HSE06 hybrid DFT run on hexagonal gallium(III) nitride, Co substitutional on Ga, charge +1, spin 5/2, about C3v symmetry, nucleus: Co with 4 N at 1.90 to 1.91 Å, part of the defect and with the most spin (remark: transition-metal guests' couplings missed their lab check; the orbital term is left out, and may be large) finished: ⁵⁹Co principal hyperfine coupling constant (smallest in magnitude) = -140 MHz, ⁵⁹Co HFC principal value Aii of intermediate magnitude = -142 MHz, principal value of A(⁵⁹Co) with the largest absolute value = -142 MHz, core contribution to the ⁵⁹Co Fermi-contact hyperfine constant = -155 MHz